Simulation summary

Compound  Space group  System  Theory  Remark  CBM effective mass [mₑ]
trigonal ClSbTe  P3m1, no. 156  two-dimensional crystal, 1-layer-thick film  PBEsol+D3(BJ)  -  0.14
SrGeV2O8  C2/m  -  TPSS  doubtful  3.09
tetragonal La3Li4O8Sb  I4mm, no. 107  -  r2SCAN  -  0.66
Ba2MgS2I2  I4/mmm  -  PBEsol+D3  -  0.43
trigonal Br6CoCs2Sc  P-3m1, no. 164  -  r2SCAN  -  0.87
ReTe2  P-1  sheet, 2 layers  r2SCAN+D3(BJ)  -  0.82
rhombohedral ordered Sn1.5Si0.5S3  R3, no. 146  -  r2SCAN+rVV10  doubtful: it relaxed to a cell whose proportions differ from the given one's by over 8%  0.69
rhombohedral As4Rh4Se3Te  R3, no. 146  -  PBEsol  -  0.45